DFT results

At the HSE06 level, N on C's site next to a vacancy of Si in 4H-SiC in P63mc (on the hexagonal site of C and the quasi-cubic site of Si, net spin 1 μB at charge 0 and 2 μB at charge -1) (remark: may be a broken-symmetry spin state; such values missed their lab check) shows an emission bandwidth at 0 K for electron capture by a center of charge 0 of 0.33 eV and a FWHM at 0 K of the luminescence from hole capture by a centre of charge -1 of 0.34 eV. According to HSE06, a substitutional C impurity at the N site (C_{N}) in hexagonal boron nitride (net spin moment: 1 μB for charge 0, 0 μB for charge -1) (remark: such values missed their lab check) has an emission bandwidth at 0 K for electron capture by a center of charge 0 of 0.55 eV and a FWHM at 0 K of the luminescence from hole capture by a centre of charge -1 of 0.55 eV. According to HISS, interstitial O (O_{i}) in monoclinic gallium sesquioxide (μ_tot(q = -1) = 1 μB, μ_tot(q = -2) = 0 μB, q = -2 in a metastable atomic configuration) (remark: one charge is never the lowest (negative U); one vibration describes it poorly; the host also self-traps holes; such values missed their lab check) has a FWHM at 0 K of the luminescence from hole capture by a centre of charge -2 of 0.51 eV. According to HSE06, a substitutional W impurity at the Hf site (W_{Hf}) in ferroelectric orthorhombic hafnium(IV) oxide (net spin moment: 1 μB for charge -3, 0 μB for charge -4) (remark: such values missed their lab check) has a FWHM at 0 K of the luminescence from hole capture by a centre of charge -4 of 0.41 eV.